| formula | space group | system | theory | calculated bandgap energy [eV] | expt. |
|---|---|---|---|---|---|
| Ca3Au2AgIn3(10-10) slab | P-62m, #189 | 13.7 Å thick film | HSE06 hybrid DFT | 0.0 | - |
| Ag2PO4 | Fddd | - | HSE06 hybrid DFT | 0.0 | - |
| Ti2Ni2InSb | I-42d | - | HSE06 hybrid DFT | 0.6 | - |
| Zr2Te | C2/m, #12 | - | vdW-DF3-opt1 | 0.0 | - |
| RuFeIrSi(110) slab | F-43m, #216 | 8.3 Å thick film | vdW-DF-cx | 0.0 | - |
| La2O3 (lanthanum oxide) | R-3c, #167 | - | revTPSS | 3.8 | La2O3 (hexagonal, P-3m1): band gap = 5.8 eV |
| SnGeHf2Br12 | C2/m, #12 | - | HSE06 hybrid DFT | 3.1 | - |
| WMoS2Te2 | P2/m, #10 | sheet, 3 layers thick | HSE06+D3 | 0.9 | - |
| SrMg2Rh(001) slab | Cmcm, #63 | 8.0 Å thick film | HSE06 hybrid DFT | 0.0 | - |
| Hf3N | R-3c, #167 | - | DFT-LDA | 0.0 | - |
| zinc-blende GaBi | F-43m | - | DFT-LDA | 0.0 | - |
| Ag4C4N4Te3S | Pm, #6 | - | vdW-DF2 | 1.7 | - |
| NbRh5In4 | P4/mmm | (110) surface, 8.6 Å film | HSE06 hybrid DFT | 0.0 | - |
| AlGaSe2 | Cm | - | HSE06+D3(BJ) | 1.7 | - |
| Nb4NiInC2 | P-6m2 | (11-20) surface, 6.2 Å film | HSE06 hybrid DFT | 0.0 | - |
| V3W6Cr2 | - | (110) film, ca. 8 Å thick, in the ordered crystal's own setting, outermost Cr sites occupied by Mo | HISS | 0.0 | - |